Simulation summary

With r²SCAN+rVV10, we obtain for the ligand transfer F* + CCl4 → Cl* + CFCl3, which hands Cl to a top In atom (originally bonded to 6 F) on InF3(01-12) (1.17 nm² cell) a bond distance of the new Cl–In bond in the final state of 2.55 angstrom.